{"formula": "α-cristobalite SiO2(101) with 4.9 single silanols per nm²", "case": "etch step (*O)3Sn(OH) + HCl(g) → (*O)3SnCl + H2O(g) (HCl replacing OH; Sn in place of the reacting Si atom), 1.63 nm² cell", "xc": "HSE06-D3(BJ)//r2SCAN+rVV10 with a ωB97M-V cluster correction", "remark": "r2SCAN+rVV10 missed its lab check on barriers; a higher saddle may lie on the way; the saddle covers only a later part of the step", "energy barrier measured from the path's initial state [eV]": 0.23, "transition-state energy relative to the separated reactants [eV]": -0.94, "largest forward energy span between any two states of the reaction profile, including desorption [eV]": 0.59}
{"formula": "otherwise adsorbate-free Si(001)-(2×1)", "case": "reaction AsH2* → AsH* + H* (decomposition of an adsorbed fragment; the group's H moves to a surface Si atom that is bonded to its site, and its As atom bonds to a surface Si atom that is bonded to its site) at neighbouring atoms of two dimers in one row (Si-AsH2 and Si-H), surface supercell of 2.36 nm²", "xc": "rev-vdW-DF2//r2SCAN+rVV10", "remark": "r2SCAN+rVV10 missed its lab check on barriers; a state with two lone dangling bonds may have a lower, spin-polarized form; the reference surface isn't in its lowest form", "activation energy E_a [eV]": 0.24, "E_a,rev [eV]": 0.61}